Computed values

crystal; space group; theory; RPA–DFT formation energy discrepancy [eV/atom]
CaMg4Pd2; P42/mnm; derived from our DFT code (r2SCAN) and from the RPA on formation and cohesion (on r2SCAN's orbitals); 0.009
V2RuB2; Cmmm; derived from VASP (r2SCAN) and from the RPA on formation and cohesion (on r2SCAN's orbitals); 0.06
Ca7Ge3N2; Cmmm; derived from our DFT code (r2SCAN) and from the RPA on formation and cohesion (on r2SCAN's orbitals); 0.126
Sc2SCl2; C2/m; derived from ABINIT (r2SCAN) and from the RPA on formation and cohesion (on r2SCAN's orbitals); 0.09
rocksalt hafnium carbide; -; derived from VASP (r2SCAN) and from the RPA on formation and cohesion (on r2SCAN's orbitals); 0.057
ZrRh6Ge3P; P-6m2; derived from VASP (r2SCAN) and from the RPA on formation and cohesion (on r2SCAN's orbitals); 0.04
Ag8Se; Cmmm; derived from our DFT code (r2SCAN) and from the RPA on formation and cohesion (on r2SCAN's orbitals); 0.01
delta-NiIn; Pm-3m; derived from ABINIT (r2SCAN) and from the RPA on formation and cohesion (on r2SCAN's orbitals); 0.032